First-principles data

| compound | symmetry | system | theory | remark | result |
|---|---|---|---|---|---|
| trigonal ZnCaO2 | P3_121, No. 152 | - | DFT-HSE06 | - | computed band gap 4.02 eV |
| MoPt2-type Pt2V | Immm, No. 71 | - | DFT-PBEsol | - | dimensionless electron–phonon coupling λel-ph 0.368; mean free path of electrons at 300 K 7.564 nm |
| hexagonal Nb2TaC3 | P-62c, No. 190 | - | DFT-HSE06 | doubtful: the cell and its end members may not have kept one structure | mixing energy relative to TaC and NbC in the P-62m structure -15.09 meV per atom |
| rhombohedral Sn2Au2InCu | R3m, No. 160 | at the lattice parameters of AgInAu2Sn2 | DFT-PBEsol | - | density of states within about 0.2 eV of the Fermi energy 0.336 states/eV per atom; orientationally averaged unscreened plasma frequency 6.123 eV; intraband plasma frequency ωp (E ∥ ab) 6.197 eV; bare c-axis plasma frequency ωp,c 5.971 eV; direction-averaged ρλ 13.15 10⁻¹⁶ Ω m²; in-plane ρ0 × λ (⊥ c) 12.92 10⁻¹⁶ Ω m² |
| monoclinic Hf4S5Te3 | Pm, No. 6 | ε_[100] = -0.8%, uniaxial | HSE06+D3(BJ) | - | mean atomic volume 24.1 Å³/atom |
| Cd3ZnTe4 | I-42m | - | DFT-PBEsol | - | lowest zone-center optical phonon frequency (negative if imaginary) 37.16 cm^-1 |
| orthorhombic PtPdLa2 | Amm2, No. 38 | - | PET-OMAD-S (machine-learned potential) | doubtful: it relaxed to a cell whose proportions differ from the given one's by over 8% | lowest zone-center optical phonon frequency (negative if imaginary) 48.70 cm^-1 |
| tetragonal InIr2W | P4/mmm, No. 123 | - | OFR2 | - | density of states within about 0.2 eV of the Fermi energy 0.439 states/eV per atom; avg. Fermi velocity vF 6.949 10⁵ m/s |
| orthorhombic CdSbP | I2_12_12_1, No. 24 | - | DFT-PBEsol | - | density of states within about 0.2 eV of the Fermi energy 0.013 states/eV per atom |
| TiMoN | P4/nmm | - | DFT-r2SCAN | - | lowest zone-center optical phonon frequency (negative if imaginary) 141.1 cm^-1 |
| orthorhombic GaHg2CsSe4 | I222, No. 23 | - | DFT-PBEsol | - | bulk modulus B 17 GPa |
| monoclinic In4PAsSb2 | Cm, No. 8 | - | r2SCAN+SOC | - | enthalpy of formation -0.27 eV per atom |
| Pb2AlTaO6 | Pmm2 | - | DFT-HSE06 | - | computed band gap 2.58 eV |
| orthorhombic GaPdRhCa2 | Imm2, No. 44 | - | DFT-HSE06 | without LO-TO splitting | highest-frequency Γ mode without LO–TO splitting 239 cm^-1 |
| InFeBr6 | P-1 | - | r2SCAN+rVV10 | - | effective mass of electrons 1.80 mₑ |
| HfCuIn | Immm | - | DFT-r2SCAN | - | mean atomic volume 18.3 Å³/atom |
| trigonal Zn3HgMg2S6 | P3m1, No. 156 | - | DFT-PBEsol | doubtful | average ε∞ 5.972; orientationally averaged refractive index in the long-wavelength limit 2.444 |
| orthorhombic AgNa2I3 | Immm, No. 71 | - | DFT-PBEsol | - | θD^el 152.1 K |
| orthorhombic AlV2 | Cmcm, No. 63 | P = 3 GPa | DFT-HSE06 | - | lowest zone-center optical phonon frequency (negative if imaginary) -106.8 cm^-1 |
| CsRbZn2I6 | Cm | - | mTASK | - | effective mass of electrons 0.78 mₑ |
| 2H-Ag | - | - | TPSS | - | density of states within about 0.2 eV of the Fermi energy 0.281 states/eV per atom; avg. Fermi velocity vF 13.55 10⁵ m/s |
| rhombohedral CuSiBiS | R3m, No. 160 | - | DFT-r2SCAN | - | lowest zone-center optical phonon frequency (negative if imaginary) 50.24 cm^-1; in-plane (⊥ c) lattice thermal conductivity at 300 K 10.19 W m-1 K-1 |
| tetragonal BiSr2Cs2As | P4mm, No. 99 | - | DFT-r2SCAN | - | ρ_calc 4.363 g/cm³; average nearest-neighbour interatomic distance 3.412 Å; unit-cell parameter a 5.623 Å; c-axis lattice parameter 8.726 Å; average nearest-neighbor distance at the 4-coordinate Bi site 3.369 Å |
| SnPb3Ge2Si2 | C2 | - | DFT-r2SCAN | - | ρ_calc 6.584 g/cm³; average nearest-neighbour interatomic distance 2.579 Å; unit-cell parameter a 13.80 Å; lattice parameter b 6.204 Å; c-axis lattice parameter 6.204 Å; ∠(a, c) of the conventional cell 116.6 degrees |